formula & symmetry & system & method & remark & result \\
\hline
Rb2AsP2 & Fmmm & neutral As-on-P antisite, 50-atom cell, from the pure elements & r2SCAN+D3(BJ) & - & ΔE$_f$ 0.1 eV \\
As4 Ga7 P2 Sb1 & Cm & P$_\text{Ga}^{0}$ (site 7 of 7), 42-atom cell & HSEsol & - & theoretical widest band gap in the vicinity of the Fermi level 0.326 eV; theoretical HOMO-LUMO gap 0.326 eV \\
Bi2In2Sb2Te9 & C2/m & - & SOGGA & - & electronic DOS in a window of about ±0.4 eV centered on the Fermi energy 0.214 states/eV per atom \\
InGaO2 & R-3m & (10-10) surface, 4.3 Å film & r2SCAN+D4 & doubtful & WF 4.9 eV \\